Computed values

Formula & Space group & Case & Functional & Remark & Result \\
\hline
molybdenum sulfoselenide (MoSeS) & - & two-dimensional structure & WC & doubtful & E$_{vac}$ − E$_{CBM}$ 4.00 eV \\
(10-10) HfZr$_{2}$N$_{3}$ surface & P-3m1 & d$_{slab}$ = 11.2 Å & GGA-PBE & - & N(E) within ~0.2 eV of E$_{F}$ 0.373 states/eV per atom \\